Calculated properties

When ordered PbSnTe0.5S1.5 (P4/mmm) is calculated with HSE06 (remark: doubtful: it includes the strain energy of another functional's geometry), the enthalpy of mixing ΔH_mix from the P4/mmm end members PbSnS2 and PbSnTe2 is 74.95 meV atom⁻¹.